At the PBEsol ΔSCF on r²SCAN+rVV10 geometries level, a Ge atom (in Ge2H5; bonded to 3 H and Ge) of reacted Ge2H6 (split into Ge2H5 (on Cu) and H (on Cu)) on Cu(111) (clean surface) (at a coverage of 1.14/nm²) (remark: not checked against measurements; a 3p hole stands in for the 3d one; other products may be lower) shows a Ge 3d5/2 binding energy shift with respect to Ge bound to 3 H and another Ge in gaseous Ge₂H₆ (adsorbate-free surface's work function added) of -1.81 eV.